DFT results

crystal	system	theory	min. d(N–Ru), adsorbate N to surface Ru [Å]
MeNH2 adsorbed on bare Ru(0001)	coverage 0.99 per nm², intact	vdW-DF2	2.31